Simulation summary

When the (100) surface of Ti2MoAl3 in Cmmm (8.1 Å film) is calculated with r²SCAN+SOC, the electron work function is 4.19 eV.